Computed values

Calculations on CoNi3Si8 (Cmmm) with SCAN yield a density of states N(E) averaged over approximately EF ± 0.4 eV of 0.186 states/eV per atom. With LDA, we obtain for Fe3Co4Ni2Sn3 (P-3m1) a density of states N(E) averaged over approximately EF ± 0.4 eV of 1.162 states/eV per atom, a spin polarization near the Fermi level of -57.90 % and a largest on-site spin moment of 2.776 μ_B. Calculations on Sn7Si5 (P3m1) (0.5 GPa) with PBE yield a density of states N(E) averaged over approximately EF ± 0.4 eV of 0.189 states/eV per atom. With PBEsol, we obtain for VW4Ge3Si7 (Cm) (-2.4% biaxial strain in the (100) plane) a density of states N(E) averaged over approximately EF ± 0.4 eV of 0.235 states/eV per atom, an energy relative to the unstrained structure of 27.62 meV atom⁻¹ and a ⟨σ∥⟩ (tension positive) of -14.14 GPa.